Simulation summary

| Formula | Space group | Case | Functional | Result |
|---|---|---|---|---|
| ZnTiCl6 (zinc titanium chloride) | R-3 | - | PBEsol | hole effective mass (harmonic mean over directions) 1.008 mₑ |
| La4Pd3Rh intermetallic | P-1 | under biaxial strain of +1% in the (001) plane | r2SCAN | volume 25 Å³ per atom |